With HSE06, we obtain for the (010) surface of FeAsS in P21/c (8.4 Å film) (remark: doubtful: the step to a band edge, which was taken from another method's bands, may not hold here) a calculated band gap of 0.53 eV. As measured, bulk FeAsS (P21/c) has a band gap of 0.78 eV.